DFT results

| Crystal | Space group | Case | Functional | Volume [Å³/atom] |
|---|---|---|---|---|
| Na₂CdThTe₄ | P2/m | - | DFT-PBEsol | 31.2 |
| ordered InAs₀.₈Sb₀.₂ | I4̄ | - | GFN1-xTB (tight binding) | 29.3 |
| GaAl2BN4 | I-42m | - | PET-OMAD-S (machine-learned potential) | 9.4 |
| SrInSnH | P3m1 | - | hybrid DFT (HSE06) | 24.8 |
| Nb₂MoCo | P4/mmm | uniaxial strain ε = +1.2% along [001] | DFT (r2SCAN) | 15.8 |
| MgZn₂SSe₂ | Imm2 | - | PET-MAD-S 1.6 (machine-learned potential) | 22.7 |
| AuPd₃ | I4/mmm | - | DFT (r2SCAN) | 15.6 |
| Ta₂NbC₂N | Cm | - | SevenNet-l3i5 (machine-learned potential) | 11.5 |